Computed values

According to SOGGA, the La_Pr defect in Ni₂PrGe₂ (I4/mmm, #139) (sublattice concentration 1/5) (remark: doubtful) has a density of states within about 0.4 eV of the Fermi level of 1.628 states/eV per atom. At the HSE06 hybrid DFT level, Zn₂Au₂LaMg (C2/m, #12) shows a density of states within about 0.4 eV of the Fermi level of 0.494 states/eV per atom. According to GGA-PBEsol, the Zr_Ti defect (13-fold site) in In₂Ti₄C (I4₁/amd, #141) (sublattice concentration 1/16) has a density of states within about 0.4 eV of the Fermi level of 0.761 states/eV per atom. At the BEEF-vdW level, a neutral Cu vacancy in LaCuZnGa2 (I-4m2) (25-atom cell) shows a density of states within about 0.4 eV of the Fermi level of 0.478 states/eV per atom. According to r2SCAN meta-GGA, Ni₄PdCo₃ (Pmm2, #25) has a density of states within about 0.4 eV of the Fermi level of 0.994 states/eV per atom, a spin polarisation near the Fermi level of -72.76 % and a largest spin moment on one atom of 2.037 μB. At the GGA-PBEsol level, the Mn_Co defect (site 1 of 3) in Co₇B₃ (P6₃mc, #186) (sublattice concentration 1/28) shows a density of states within about 0.4 eV of the Fermi level of 1.000 states/eV per atom, a spin polarisation near the Fermi level of -49.46 %, a net spin moment of the cell of 28.22 μB and a largest spin moment on one atom of 1.722 μB. According to GGA-PBEsol, K substituting for Rb in Rb2RhF6 (P-3m1) (1 in 6) has a density of states within about 0.4 eV of the Fermi level of 0.568 states/eV per atom, a spin polarisation near the Fermi level of -59.78 %, a net spin moment of the cell of 3 μB and a largest spin moment on one atom of 0.586 μB. According to GGA-PBEsol, a neutral Zn-on-Ir antisite (next to 8 Ir and 4 Zn) in Ir2CuZn (P4mm) (32-atom cell) has a density of states within about 0.4 eV of the Fermi level of 0.672 states/eV per atom.